Calculated properties

Q: What does rev-vdW-DF2 give for AlH(CH3)2I* → AlH(CH3)2* + I* on the Al-terminated θ-CuAl2(001) surface?
A: The Al-I distance in the transition state (breaking bond) is 4.20 Å, the magnitude of the transition state's imaginary frequency (rigid slab) is 12 cm-1, the net Bader charge on the adsorbate in the transition state is -1.00 e and the zero-point correction to the forward barrier is -0.01 eV.